Simulation summary

When Be<sub>2</sub>Cd<sub>3</sub>STe<sub>4</sub> (Cm) is calculated with PET-OMAD-S (machine-learned potential) (remark: without LO-TO splitting), the highest Γ-point phonon frequency is 540 1/cm.
When ZnLi7 (Fm-3m) is calculated with AM05 (remark: without LO-TO splitting), the highest Γ-point phonon frequency is 436 1/cm.
When Hf3ScBi2 (P-4m2) is calculated with PET-OMat-S (machine-learned potential) (remark: without LO-TO splitting), the highest Γ-point phonon frequency is 229 1/cm.
When Y₂MnAl₄Ge₂ (I4/mmm, #139) is calculated with SevenNet-0 (machine-learned potential) (remark: without LO-TO splitting), the highest Γ-point phonon frequency is 311 1/cm.